Calculated properties

CMn₃Sn(310) surface [Pm3̄m, #221] / r2SCAN meta-GGA / specific surface energy: 1.47 J m⁻²
orthorhombic KNbO₃(010) surface / r2SCAN+rVV10 / specific surface energy: 1.20 J m⁻²